DFT results

We ran r²SCAN on the In–vacancy pair moving on the La sublattice in hexagonal La₂O₃ (path: the lowest for long-range travel within one plane, charge -3) (remark: a rival form or path lies close; not checked against measurements) and found that its lowest principal value of the elastic dipole difference, saddle point minus orientation-averaged ground state (positive = expansive) is -8.3 eV, its intermediate principal value of the saddle-point elastic dipole tensor relative to the orientation-averaged ground state (positive = expansive) is -2.7 eV and its highest principal value of the activation elastic dipole tensor (saddle point minus orientation-averaged ground state, positive for expansion) is 7.7 eV.

We ran GGA-PBEsol on Li diffusing interstitially in GaP (path: the lowest for long-range travel, charge +1) (remark: not checked against measurements) and found that its lowest principal value of the elastic dipole difference, saddle point minus orientation-averaged ground state (positive = expansive) is -0.9 eV, its intermediate principal value of the saddle-point elastic dipole tensor relative to the orientation-averaged ground state (positive = expansive) is 2.1 eV and its highest principal value of the activation elastic dipole tensor (saddle point minus orientation-averaged ground state, positive for expansion) is 2.1 eV.

We ran GGA-PBEsol on the Hf–vacancy pair moving on the Al sublattice in AlN (path: the lowest for long-range travel, charge -2) (remark: a rival form or path lies close; not checked against measurements) and found that its lowest principal value of the elastic dipole difference, saddle point minus orientation-averaged ground state (positive = expansive) is -7.6 eV, its intermediate principal value of the saddle-point elastic dipole tensor relative to the orientation-averaged ground state (positive = expansive) is 1.2 eV and its highest principal value of the activation elastic dipole tensor (saddle point minus orientation-averaged ground state, positive for expansion) is 16.4 eV.

We ran GGA-PBEsol on Al diffusing interstitially in GaN (path: the lowest for long-range travel within one plane, charge +3) (remark: not checked against measurements) and found that its lowest principal value of the elastic dipole difference, saddle point minus orientation-averaged ground state (positive = expansive) is 2.1 eV, its intermediate principal value of the saddle-point elastic dipole tensor relative to the orientation-averaged ground state (positive = expansive) is 7.5 eV and its highest principal value of the activation elastic dipole tensor (saddle point minus orientation-averaged ground state, positive for expansion) is 12.5 eV.

We ran r²SCAN on the W–vacancy pair moving on the Ti sublattice in TiN (path: the lowest for long-range travel) (remark: a rival form or path lies close; not checked against measurements) and found that its lowest principal value of the elastic dipole difference, saddle point minus orientation-averaged ground state (positive = expansive) is 2.6 eV, its intermediate principal value of the saddle-point elastic dipole tensor relative to the orientation-averaged ground state (positive = expansive) is 9.0 eV and its highest principal value of the activation elastic dipole tensor (saddle point minus orientation-averaged ground state, positive for expansion) is 30.8 eV.

When Sb diffusing interstitially in zinc-blende SiGe (an ordered alloy, path: the lowest for long-range travel within one plane, charge -1) is calculated with r²SCAN (remark: a rival form or path lies close; not checked against measurements), the lowest principal value of the elastic dipole difference, saddle point minus orientation-averaged ground state (positive = expansive) is -6.0 eV, the intermediate principal value of the saddle-point elastic dipole tensor relative to the orientation-averaged ground state (positive = expansive) is 0.2 eV and the highest principal value of the activation elastic dipole tensor (saddle point minus orientation-averaged ground state, positive for expansion) is 9.4 eV.

We ran GGA-PBEsol on Pt diffusing interstitially in low quartz (SiO₂) (path: the lowest for long-range travel along one line, charge 0) (remark: a rival form or path lies close; not checked against measurements) and found that its lowest principal value of the elastic dipole difference, saddle point minus orientation-averaged ground state (positive = expansive) is -2.9 eV, its intermediate principal value of the saddle-point elastic dipole tensor relative to the orientation-averaged ground state (positive = expansive) is 0.0 eV and its highest principal value of the activation elastic dipole tensor (saddle point minus orientation-averaged ground state, positive for expansion) is 2.3 eV.

We ran r²SCAN on Li diffusing interstitially in anatase TiO₂ (#141) (path: the lowest for long-range travel, charge +1) (remark: not checked against measurements) and found that its lowest principal value of the elastic dipole difference, saddle point minus orientation-averaged ground state (positive = expansive) is -4.5 eV, its intermediate principal value of the saddle-point elastic dipole tensor relative to the orientation-averaged ground state (positive = expansive) is 1.4 eV and its highest principal value of the activation elastic dipole tensor (saddle point minus orientation-averaged ground state, positive for expansion) is 4.0 eV.

We ran r²SCAN on the Mg–vacancy pair moving on the Cu sublattice in Cu (path: the lowest for long-range travel) (remark: the same calculation in PBEsol missed its lab check) and found that its lowest principal value of the elastic dipole difference, saddle point minus orientation-averaged ground state (positive = expansive) is -1.4 eV, its intermediate principal value of the saddle-point elastic dipole tensor relative to the orientation-averaged ground state (positive = expansive) is 0.5 eV and its highest principal value of the activation elastic dipole tensor (saddle point minus orientation-averaged ground state, positive for expansion) is 5.9 eV.

When As diffusing interstitially in MgO (path: the lowest for long-range travel, charge +3) is calculated with r²SCAN (remark: not checked against measurements), the lowest principal value of the elastic dipole difference, saddle point minus orientation-averaged ground state (positive = expansive) is -8.1 eV, the intermediate principal value of the saddle-point elastic dipole tensor relative to the orientation-averaged ground state (positive = expansive) is 7.3 eV and the highest principal value of the activation elastic dipole tensor (saddle point minus orientation-averaged ground state, positive for expansion) is 13.7 eV.

We ran r²SCAN on the B–vacancy pair moving on the C sublattice in 4H-SiC (#186) (path: the lowest for long-range travel within one plane, charge -1) (remark: a rival form or path lies close; not checked against measurements) and found that its lowest principal value of the elastic dipole difference, saddle point minus orientation-averaged ground state (positive = expansive) is -12.1 eV, its intermediate principal value of the saddle-point elastic dipole tensor relative to the orientation-averaged ground state (positive = expansive) is -11.3 eV and its highest principal value of the activation elastic dipole tensor (saddle point minus orientation-averaged ground state, positive for expansion) is 30.9 eV.

When In migration by the vacancy mechanism in C54 TiSi2 (Fddd) (path: the lowest for long-range travel along one line, on Ti's site, paired with a vacancy of Ti) is calculated with RPBE (remark: a rival form or path lies close; not checked against measurements), the lowest principal value of the elastic dipole difference, saddle point minus orientation-averaged ground state (positive = expansive) is 0.1 eV, the intermediate principal value of the saddle-point elastic dipole tensor relative to the orientation-averaged ground state (positive = expansive) is 8.7 eV and the highest principal value of the activation elastic dipole tensor (saddle point minus orientation-averaged ground state, positive for expansion) is 15.8 eV.